{"compound": "the gas-phase dissociative ionization e⁻ + Ti(NEtMe)3 → Ti(NEtMe)2 + NEtMe⁺ (rearranged) + 2 e⁻", "method": "PBE0-D3(BJ)//ωB97X-D3(BJ)", "remark": "not checked against measurements", "thermochemical onset at 0 K [eV]": 8.65}
{"compound": "zinc-blende BN", "system": "C dopant on a B site next to H in an interstitial position, most favourable atomic arrangement for each defect charge", "method": "HSE06", "remark": "not checked against measurements", "(+/0) thermodynamic transition level above the valence band edge [eV]": 2.63, "pressure derivative of the (+1/0) level position above the valence-band maximum [meV/GPa]": 4, "pressure coefficient of the energy separation from the (+1/0) level up to the CBM [meV/GPa]": 0}
{"compound": "titanium silicide TiSi2", "space_group": "Cmcm", "method": "PBEsol on rescaled r2SCAN geometries", "ΔE_f [eV per atom]": -0.67, "experimental value": "TiSi2 (orthorhombic, Fddd): formation enthalpy = -42.9 kcal/mol"}
{"compound": "non-crystalline SiO2 with 4.1 surface OH groups per square nanometer", "system": "MoCl5 adsorbed on a full inhibitor layer of pivalic acid (bound by tBuCOOH + OH* → C5H9O2* + H2O; 2.8 per nm²), less one molecule per cell,, 1.45 nm² supercell, gas pressure 10 Pa", "method": "transition-state theory on rev-vdW-DF2//r2SCAN+rVV10", "remark": "not checked against measurements; one patch of a glass that a learned potential made; the slab has a lower form; with estimated vibrations", "log₁₀ of the equilibrium fractional surface coverage of the undissociated molecule at 400 °C, reactions excluded": -7.0}
{"compound": "gaseous IrO2(OH)", "system": "name: hydroxodioxoiridium", "method": "ωB97M-V//ωB97X-D3(BJ)", "contribution of iridium 5d atomic orbitals to the molecular orbital that loses an electron on vertical ionization [%]": 54, "contribution of oxygen 2p atomic orbitals to the molecular orbital that loses an electron on vertical ionization [%]": 41, "rms radius of the hole orbital for vertical ionization [Å]": 1.5}
{"compound": "clean Co(0001) surface", "system": "reaction Mo(MeCp)(CO)2(NO) → Mo(MeCp)(CO)(NO)* + CO* (Mo(MeCp)(CO)2(NO) = dicarbonyl(methylcyclopentadienyl)(nitrosyl)molybdenum), 0.84 nm² supercell, gas pressure 10 Pa", "method": "transition-state theory on r2SCAN+rVV10", "remark": "this method missed its lab check on sticking probabilities; a higher saddle may lie on the way; the product can fall back, so it assumes a further step that takes 1 s", "log10 of the net turnover frequency in s⁻¹ at 150 °C, neglecting competing reactions": 3.9, "log10 of the net turnover frequency in s⁻¹ at 250 °C, neglecting competing reactions": 3.5, "log10 of the net turnover frequency in s⁻¹ at 350 °C, neglecting competing reactions": 3.1, "log10 of the net turnover frequency in s⁻¹ at 450 °C, neglecting competing reactions": 2.8}
{"compound": "bare wurtzite ZnO(10-10)", "system": "ligand transfer O* + Hhfac → O-H* + hfac*, which hands hfac to a top Zn atom (originally bonded to 3 O), 1.34 nm² cell", "method": "ωB97M-V//r2SCAN+rVV10", "remark": "not checked against measurements; a higher saddle may lie on the way; a lower path may exist; the saddle covers only a later part of the step; the saddle may be that of another motion", "reaction barrier with respect to the path's starting point [eV]": 0.15, "E_TS − E_separated reactants [eV]": -2.27, "overall energy barrier (largest energy rise from any state to any later state) [eV]": 0.15}
{"compound": "free-standing (110)-cut slab of CaF₂-type CeO2 (Fm-3m) containing 7 cation planes", "system": "bare surfaces", "method": "HSE06 on r2SCAN+rVV10 geometries", "remark": "not checked against measurements; the k-mesh can miss a band edge", "IP (average of both sides) [eV]": 5.62, "electron affinity E_vac − E_C (avg. of both sides) [eV]": 2.61, "computed electronic band gap (counting any surface states) [eV]": 3.01}
{"compound": "a 3-atom Mo cluster on Ru(0001), with a full layer of H in fcc hollows", "system": "lowest form found, including any reaction with the surface", "method": "r2SCAN+rVV10", "remark": "this method missed its lab check; it reacts with the surface, and a lower structure may well be missing", "average adatom–adatom binding energy per atom of the cluster, isolated-adatom reference (positive = attractive) [eV]": 1.54, "E_form per atom (vs. bulk metal) [eV]": 0.98, "average binding energy per atom of the supported cluster, free-atom reference (positive = bound) [eV]": 5.00}
{"compound": "MgAl2O4 spinel", "space_group": "Fd-3m", "system": "As on Mg's site", "method": "r2SCAN", "d_min(As–O), q = +3 [Å]": 1.71, "off-centre displacement of the As atom at charge +3 [Å]": 0.01, "d_min(As–O), q = -1 [Å]": 2.02, "off-centre displacement of the As atom at charge -1 [Å]": 0.57}
{"compound": "homogeneous gas reaction in which SiH2Cl2 and BH3 swap ligands to yield SiH3Cl and BH2Cl", "method": "PW6B95-D3(BJ)//ωB97X-D3(BJ)", "remark": "not checked against measurements", "heat of reaction ΔH at 298 K [kJ mol⁻¹]": -8.0}
{"compound": "5-layer stack of MoS2 in AbA CaC AbA BaB AbA stacking", "system": "site letters run upward through the stack, cations lowercase and anions uppercase", "method": "rev-vdW-DF2 with spin-orbit coupling", "remark": "not checked against measurements", "computed electronic band gap [eV]": 0.93}
{"compound": "CH2C(CH2)C(CH)CH* dissociation to CH2C(CH2)CCH* + CH* over the Ru/Si-terminated CsCl-type RuSi(110) slab", "method": "optB88-vdW//rev-vdW-DF2", "remark": "the same calculation in rev-vdW-DF2 missed its lab check; the surface itself rearranges", "activation barrier relative to the adsorbed reactant [eV]": 1.11}
{"compound": "aqueous cleavage of the Ti-N bond of Ti(OH)3-NHTi(OH)3 (a cluster model of the oxidised surface of a nitride of Ti) by oxalic acid", "system": "3 extra explicit H2O, [etchant] = 1 M, incoming ligand coordinates to the metal first", "method": "PBE0-D3(BJ)/SMD//B3LYP-D4", "remark": "this method missed its lab check; the change with temperature is unreliable; rough, as its top isn't a saddle; the metal has fewer neighbors than in many solids, so may react far more easily than its film; the metal may hold too few waters; ωB97M-V's barriers on metals are below measured ones; forms with a further bridge, which can be much lower, were left out", "base-10 logarithm of the per-bond Eyring rate in s⁻¹ at 80 °C and an etchant concentration of 1 mol L⁻¹": 3.8}
{"compound": "Al", "space_group": "Fm-3m", "system": "As on Al's site", "method": "r2SCAN + defect scattering theory", "Δρ_0/c in the dilute limit [μΩ cm per at.%]": 2.20}
{"compound": "zinc-blende GaP", "space_group": "F-43m", "system": "H dopant on a P site, uncharged, H shifted off its lattice site, akin to an interstitial next to a vacancy, 1E20 defects per cm³", "method": "PBEsol (partly with r2SCAN force constants) + T-matrix and Boltzmann transport", "remark": "the same calculation in r2SCAN missed its lab check", "lattice thermal conductivity at 300 K with defect scattering from the mass difference only [W m⁻¹ K⁻¹]": 83.8, "lattice thermal conductivity at 300 K with defect scattering from force-constant changes only [W m⁻¹ K⁻¹]": 28.8}
{"compound": "Ti(CH3)* → Ti(CH2)* + H* on N/Ti-terminated TiN(100)", "method": "optB88-vdW//rev-vdW-DF2", "remark": "the same calculation in rev-vdW-DF2 missed its lab check; the program warned about an electronic state; the barrier may be too low, as DFT didn't follow the whole path; the top lies below the separated reactants or products", "activation barrier relative to the adsorbed reactant [eV]": 0.62}
{"compound": "+2 charged peroxide defect (self-trapped holes) in amorphous InGaZnO4 with a low density of 5.53 g cm⁻³", "method": "HSE06", "remark": "a learned potential made the glass; not checked against measurements, and a related check on crystals missed", "standard deviation of the transition level ε(+2/0) over sites at the valence band maximum [eV]": 0.17, "standard deviation of the (+2/0) charge transition level above the VBM, across sites at the top of the valence band [eV]": 0.18}
{"compound": "bixbyite In2O3", "system": "Sb dopant on an In site, In site with S6 symmetry, charge state +2, free-carrier scattering neglected, defect concentration 1 × 10²⁰ cm⁻³", "method": "r2SCAN + T-matrix and Boltzmann transport", "remark": "this method missed its lab check on dopants that give free carriers; the defect's scattering is probably a little low", "lattice thermal conductivity at 300 K with defect scattering from force-constant changes only [W m⁻¹ K⁻¹]": 12.8}
{"compound": "clean Si0.5Ge0.5(100)-p(2×2) with buckled dimers", "system": "SiCl4 adsorbed, 1.22 nm² of surface per supercell", "method": "transition-state theory on optB88-vdW//r2SCAN+rVV10", "remark": "not checked against measurements; one random arrangement of the alloy", "k_B T² d ln k_des/dT for molecular desorption at 250 °C [eV]": 0.44, "log10 k_des (k_des in s⁻¹) for desorption of the intact molecule at 150 °C": 10.3, "log10 k_des (k_des in s⁻¹) for desorption of the intact molecule at 250 °C": 11.3, "log10 k_des (k_des in s⁻¹) for desorption of the intact molecule at 350 °C": 12.0, "log10 k_des (k_des in s⁻¹) for desorption of the intact molecule at 450 °C": 12.4}
{"compound": "(110) silicon with HfO2 over an interlayer of SiO2", "system": "mean line of the regular Si atoms inside the amorphous SiO2 on the channel's upper face in a stack", "method": "PBEsol on HSE06 geometries", "remark": "one small model of the interface; the frozen core made Si's shifts 12% too large in test molecules", "standard deviation of the initial-state Si 2p core-level shift across atoms [eV]": 0.20}
{"compound": "gas-phase reaction HfCp2Cl2 + SiH(NH2)3 → HfHCpCl2 + Si(NH2)3(cyclo[CHCHCHCHCH])", "system": "second reactant: a molecular model of a hydride on nitride; surface modeled: silicon nitride", "method": "PBE0-D3(BJ)//ωB97X-D3(BJ)", "remark": "not checked against measurements", "heat of reaction ΔH at 298 K [kJ mol⁻¹]": 145.4}
{"compound": "wurtzite Al0.75Sc0.25N:Hf with 18.8% cation-site substitution and 6.25% of cation sites vacant for charge compensation", "system": "stress-free, Al24Sc12Hf9N48 SQS supercell, one configuration", "method": "r2SCAN+rVV10", "volumetric mass density [g/cm^3]": 5.112, "effective frequency of polar phonons polarized perpendicular to c [cm-1]": 581, "effective polar phonon frequency along c [cm-1]": 300}
{"compound": "wurtzite AlN", "space_group": "P63mc", "system": "interstitial Cl, charge +1, no free-carrier scattering, 1e20 defects/cm³", "method": "HSE06 (partly with r2SCAN force constants) + T-matrix and Boltzmann transport", "remark": "the same calculation in r2SCAN missed its lab check on dopants that give free carriers; the defect's scattering is probably a little low", "average defect scattering rate of 2 THz phonons from the force-constant difference alone [ns⁻¹]": 1.3, "average defect scattering rate of 3 THz phonons from the force-constant difference alone [ns⁻¹]": 9.4, "average defect scattering rate of 4 THz phonons from the force-constant difference alone [ns⁻¹]": 47, "average defect scattering rate of 6 THz phonons from the force-constant difference alone [ns⁻¹]": 110, "average defect scattering rate of 8 THz phonons from the force-constant difference alone [ns⁻¹]": 140, "average defect scattering rate of 12 THz phonons from the force-constant difference alone [ns⁻¹]": 160}